{"compound": "Bi₂Ni₂YMg", "space_group": "P3̄m1", "method": "PBEsol", "density of states N(E) averaged over approximately EF ± 0.2 eV [states/eV per atom]": 0.422, "GH [GPa]": 30.25, "Young's modulus (Voigt–Reuss–Hill average) [GPa]": 81.22, "c11 [GPa]": 147.0, "c12 [GPa]": 83.11, "c13 [GPa]": 55.83}
{"compound": "BiMgCa₂As", "space_group": "Cmc2₁", "method": "rev-vdW-DF2", "remark": "doubtful: it includes the strain energy of another functional's geometry", "heat of formation [eV/atom]": -0.93}
{"compound": "KLaTi2O6", "space_group": "Imm2", "method": "MACE-MPA-0 (machine-learned potential)", "lowest zone-center optical phonon frequency (negative if imaginary) [cm-1]": -93.41}
{"compound": "CdAg₂SiSSe₃", "space_group": "Cm", "system": "+1% biaxial strain in the (001) plane", "method": "SevenNet-0 (machine-learned potential)", "strain energy Es [meV per atom]": 0.574, "mean in-plane stress (negative in compression) [GPa]": 0.355}
{"compound": "MoLi₂OF₅", "space_group": "Cm", "method": "PET-OMat-S (machine-learned potential)", "remark": "without LO-TO splitting", "highest phonon wavenumber at q = 0 (without LO–TO splitting) [cm-1]": 879}
{"compound": "BaCaSnF8", "space_group": "Cm", "method": "RS-DDH", "computed band gap [eV]": 9.55}
{"compound": "GaNiSc", "space_group": "P6₃/mmc", "method": "PBEsol", "Debye temperature from elastic wave velocities [K]": 402.7}
{"compound": "SnNi3Ge2", "space_group": "P6/mmm", "method": "r2SCAN", "remark": "without LO-TO splitting", "highest phonon wavenumber at q = 0 (without LO–TO splitting) [cm-1]": 288}